{"compound": "ordered Si0.5Sn0.5", "space_group": "P-3m1", "method": "WC", "DOS within ~0.2 eV of EF [states/eV per atom]": 0.301}
{"compound": "In2Al2S5O", "space_group": "C2", "system": "-2% uniaxial strain along [100]", "method": "DFT (r2SCAN)", "theoretical band gap [eV]": 1.23}
{"compound": "NbMoSe4", "system": "2D sheet", "method": "vdW-DF-cx", "theoretical band gap [eV]": 0.00}
{"compound": "LaNdBi2", "space_group": "R-3m", "system": "(0001)-plane biaxial strain: +3%, cell clamped out of plane", "method": "DFT-PBE", "net spin moment [μB/atom]": 0.79}